DFT results

* HoMnO₃ (P6₃cm, No. 185): optB88-vdW elastic constant C33 328 GPa, elastic constant C44 93.9 GPa, elastic constant C66 56.2 GPa